DFT results

HSEsol run on tetragonal magnesium difluoride (remark: of the electrons alone, at long wavelengths) finished: n = 1.39, optical birefringence = 0.0121 [expt.: refractive index 1.38 (approximate), size of the birefringence 0.012 (single crystal, green light, optically positive)]
DFT (r2SCAN) run on BaGa2Si2O8 (space group C2/c, No. 15), r2SCAN+rVV10 optimized structure (remark: of the electrons alone, at long wavelengths) finished: n = 1.65, optical birefringence = 0.0180
DFT (r2SCAN) run on malayaite (CaSnSiO5), r2SCAN+rVV10 optimized structure (remark: of the electrons alone, at long wavelengths) finished: n = 1.79, optical birefringence = 0.0478 [expt.: refractive index 1.784 (malayaite, at 589 nm, single value given for biaxial mineral)]
B3LYP run on PrCOB (space group Cm, No. 8) (remark: of the electrons alone, at long wavelengths) finished: n = 1.70, optical birefringence = 0.0333
PBE+D3 run on wolframite-type manganese tungsten oxide (remark: D3 may have made this false; of the electrons alone, at long wavelengths) finished: n = 2.92, optical birefringence = 0.441 [expt.: refractive index 2.22 (huebnerite, at 589 nm), size of the birefringence 0.13 (hübnerite, single crystal, at 589 nm)]